DFT results

Crystal, Case, Method, Remark, Result
Rh segregated to the coincidence interface between Cu(111) and Ru(0001), "area per solute 0.72 nm², surface cell ratio 13:12, relative rotation 16.1°, residual Ru strain -2.7% / -2.7%", r2SCAN, "not checked against measurements; an idealized interface, with no sites tried inside the Ru; the conductor would break within itself first", "ΔE_seg (free surface) for a solute moving from a bulk Cu substitutional site onto the Cu fracture surface, negative if bound 0.09 eV"
Ru-doped Σ7 (321)[-111] symmetric tilt grain boundary in fcc Cu, 1 solute atom per 0.96 nm², r2SCAN, not checked against measurements, "FS segregation energy with the solute in its most stable site on either fracture surface, substitutional site in bulk Cu as zero (negative = bound) -0.04 eV"
Ni at the coincidence boundary between Cu (001) and TiN (001), "0.83 nm² of interface per solute atom, surface cell ratio 13:9, relative rotation 33.7°, residual TiN strain 1.5% / 1.5%", r2SCAN, "not checked against measurements; an idealized interface, with no sites tried inside the TiN", "fracture-surface segregation energy of a solute from a substitutional site in bulk Cu to the TiN fracture surface, negative if bound 1.41 eV"